Calculated properties

formula; space group; case; functional; remark; top zone-centre optical mode [cm-1]
In4RhCu; I422; -; MACE-MPA-0 (machine-learned potential); without LO-TO splitting; 185
Ga2AlN2As; Imm2; -; PET-OMat-S (machine-learned potential); without LO-TO splitting; 630
trigonal InPbS3; No. 162; -; rVV10; without LO-TO splitting; 286
rhombohedral Hf2TaV3N6; No. 155; -; SevenNet-l3i5 (machine-learned potential); without LO-TO splitting; 781
Ca4Si2Se7S; Pm; -0.8% biaxial strain in the (100) plane; r2SCAN; without LO-TO splitting; 487
cubic RhPtSi; No. 216; -; PBEsol; without LO-TO splitting; 364
tetragonal CsCaP; No. 129; +0.5% equibiaxial strain in (001); PBEsol; without LO-TO splitting; 242
monoclinic Hg2Zn4TeSSe4; No. 5; applied [100]–[010] shear of +1.2%; r2SCAN; without LO-TO splitting; 289
trigonal Ge5Si2C; No. 156; -; HISS; without LO-TO splitting; 787
Ti2MoS4Se2; P-6m2; on the lattice of W2MoS4Se2; HSE06+D3(BJ); without LO-TO splitting; 482
cubic NiPtAl2; No. 225; -; HSE12s; without LO-TO splitting; 320
tetragonal NbRuSi2; No. 129; -; HSE06; without LO-TO splitting; 396
cubic MgTiRhIn; No. 216; constrained to the MgTiRhAl lattice; PBEsol; without LO-TO splitting; 353
orthorhombic NbRh5; No. 65; -; PET-OMAD-S (machine-learned potential); without LO-TO splitting; 241
kesterite-type Cu2ZnGeTe4; -; -0.5% equibiaxial strain in (001); r2SCAN; without LO-TO splitting; 216
hexagonal RbScO2; No. 194; at p = 1.5 GPa; HSE06; without LO-TO splitting; 618